Calculated properties

orthorhombic ordered Ba0.5Ca0.5SnO3 (Imm2) by DFT-r2SCAN → mean electron mass 0.33 m_e
tetragonal CsLiMnTe2 (I-4m2), biaxially strained by -1.6% in the (001) plane by DFT-HSE06 (remark: not the ground state) → lowest optical phonon at the zone centre (negative if imaginary) 47.46 cm⁻¹